Computed values

the gas-phase protolysis Ta((CH3)3CN)(N(CH3)2)3 + N2H4 → Ta((CH3)3CN)(N(CH3)2)2(NH2NH) + HN(CH3)2 was studied in PBE0-D3(BJ)//ωB97X-D3(BJ) (remark: the same calculation in ωB97M-V missed its lab check on transition metals' reaction enthalpies), where its Δ_rH(298 K) equals -21.9 kJ/mol.
the insertion channel of the gas-phase SiHCl + SiH₂Cl₂ reaction leading to SiH₂ClSiHCl₂ was studied in PW6B95-D3(BJ)//ωB97X-D3(BJ), where its Δ_rH(298 K) equals -183.8 kJ/mol.